Computed values

Compound & Space group & Case & Functional & Average volume per atom [Å^3/atom] \\
\hline
SnSi7C2Ge6 & R3m & +0.8% (0001) biaxial strain & GGA-PBEsol & 19.3 \\
GaAu3 & Immm & - & PET-OMat-S (machine-learned potential) & 17.7 \\
ordered Cd0.5Hg0.5Se & R-3m & - & GGA-PBEsol & 22.6 \\
Ir8Ni & I4/mmm & +2% biaxial strain in the (110) plane & GFN1-xTB (tight binding) & 15.4 \\